DFT results

We ran PBEsol on VMo2NbS8 in Cm and found that its near-Fermi-level density of states (DOS, window half-width ≈ 0.4 eV) is 0.558 states/eV per atom.

When NiAs-type ZrTe is calculated with HSE06, the near-Fermi-level density of states (DOS, window half-width ≈ 0.4 eV) is 0.316 states/eV per atom.

When YWO4 in No. 15 is calculated with r²SCAN, the near-Fermi-level density of states (DOS, window half-width ≈ 0.4 eV) is 0.436 states/eV per atom.

We ran r²SCAN+SOC on Sc3HfTiN4 in No. 12 and found that its near-Fermi-level density of states (DOS, window half-width ≈ 0.4 eV) is 0.355 states/eV per atom.

We ran r²SCAN+rVV10 on Fe on the Ir site in ZrIrP in No. 157 (1 out of 9) and found that its near-Fermi-level density of states (DOS, window half-width ≈ 0.4 eV) is 0.462 states/eV per atom, its spin polarisation of the electronic states near the Fermi level is -0.47 %, its M_tot per cell is 2.8 μ_B and its maximum spin magnetic moment on a single atom is 2.234 μ_B.

We ran r²SCAN on Sr3HfAl2O9 in No. 164 and found that its near-Fermi-level density of states (DOS, window half-width ≈ 0.4 eV) is 0.561 states/eV per atom.

We ran SCAN on AgSn4 in No. 68 and found that its near-Fermi-level density of states (DOS, window half-width ≈ 0.4 eV) is 0.411 states/eV per atom.

We ran SOGGA on Ti2Ta2Co in No. 139 and found that its near-Fermi-level density of states (DOS, window half-width ≈ 0.4 eV) is 1.147 states/eV per atom, its spin polarisation of the electronic states near the Fermi level is -1.37 % and its maximum spin magnetic moment on a single atom is 0.410 μ_B.

We ran HSE06 on La2PtPd5 in No. 55 and found that its near-Fermi-level density of states (DOS, window half-width ≈ 0.4 eV) is 0.212 states/eV per atom.

We ran vdW-DF-C09 on Sc6Si2GeBr6 in No. 12 and found that its near-Fermi-level density of states (DOS, window half-width ≈ 0.4 eV) is 0.242 states/eV per atom.

When a neutral Hf antisite on the Zr site (next to 6 Bi, 2 Hf and 2 Zr) in HfZr3Bi4 in No. 59 (32-atom simulation cell) is calculated with PBEsol, the near-Fermi-level density of states (DOS, window half-width ≈ 0.4 eV) is 0.602 states/eV per atom.

We ran LDA on Sc6RuBi2 in No. 189 and found that its near-Fermi-level density of states (DOS, window half-width ≈ 0.4 eV) is 1.061 states/eV per atom.

When a neutral W antisite on the Pd site in WPd12 in No. 204 (26-atom simulation cell) is calculated with HSE06, the near-Fermi-level density of states (DOS, window half-width ≈ 0.4 eV) is 0.545 states/eV per atom.

We ran HSE06 on Ge on the Al site in Au2Zn2Al in No. 13 (1 out of 6) and found that its near-Fermi-level density of states (DOS, window half-width ≈ 0.4 eV) is 0.255 states/eV per atom.

When A15 Nb3Ge is calculated with LDA, the near-Fermi-level density of states (DOS, window half-width ≈ 0.4 eV) is 1.103 states/eV per atom.

When a neutral Ge antisite on the Ta site (14-fold site) in Hf2Ta3Ge4 in No. 14 (36-atom simulation cell) is calculated with LDA, the near-Fermi-level density of states (DOS, window half-width ≈ 0.4 eV) is 0.385 states/eV per atom.

We ran r²SCAN+rVV10 on Sc3Ir2CoSn3 in No. 189 and found that its near-Fermi-level density of states (DOS, window half-width ≈ 0.4 eV) is 0.432 states/eV per atom, its spin polarisation of the electronic states near the Fermi level is -9.01 % and its maximum spin magnetic moment on a single atom is 0.836 μ_B.

When V2SnO6 in No. 162 is calculated with WC, the near-Fermi-level density of states (DOS, window half-width ≈ 0.4 eV) is 0.459 states/eV per atom, the spin polarisation of the electronic states near the Fermi level is 78.90 % and the maximum spin magnetic moment on a single atom is 0.718 μ_B.

We ran rev-vdW-DF2 on the neutral Te self-interstitial in W2TiMoTe8 in No. 187 (36-atom simulation cell) (remark: doubtful: the cells may differ in a second way, such as a distortion that only some of them made, so their differences needn't come from the stated change) and found that its near-Fermi-level density of states (DOS, window half-width ≈ 0.4 eV) is 0.257 states/eV per atom.

We ran PBEsol on CuAl6 in No. 12 and found that its near-Fermi-level density of states (DOS, window half-width ≈ 0.4 eV) is 0.369 states/eV per atom.

We ran r²SCAN+SOC on Pd6Au5In in No. 71 and found that its near-Fermi-level density of states (DOS, window half-width ≈ 0.4 eV) is 0.430 states/eV per atom.

We ran HSE06 on Mo on the Ti site (site 3 of 3) in Ti3W3Al2C4 in No. 156 (x_Mo = 16.7%) and found that its near-Fermi-level density of states (DOS, window half-width ≈ 0.4 eV) is 0.389 states/eV per atom.

We ran PBEsol on Mg on the Bi site in Bi2O2Te in No. 139 (1 out of 10) and found that its near-Fermi-level density of states (DOS, window half-width ≈ 0.4 eV) is 0.160 states/eV per atom.

We ran PBEsol on Nb5MoSn2 in No. 115 and found that its near-Fermi-level density of states (DOS, window half-width ≈ 0.4 eV) is 1.007 states/eV per atom.